DFT results

1. Al4InP4Sb (R3m), +3% uniaxial strain along [11-20], other dimensions held: GAM strain-induced change in total energy 8.028 meV atom⁻¹, σ_uniaxial (tensile > 0) 3.617 GPa
2. La2P2PdPt (P-6m2), -2% biaxial strain in the (0001) plane: SOGGA (remark: doubtful) strain-induced change in total energy 14.11 meV atom⁻¹
3. AlGaInP3 (P3m1), +1.5% biaxial strain in the (0001) plane, other dimensions held: PBEsol strain-induced change in total energy 5.448 meV atom⁻¹, average in-plane normal stress (+ tensile, − compressive) 2.650 GPa
4. As2Ga3In2Sb3 (R3m), +0.5% biaxial strain in the (10-10) plane: HSE06 strain-induced change in total energy 0.511 meV atom⁻¹, average in-plane normal stress (+ tensile, − compressive) 0.591 GPa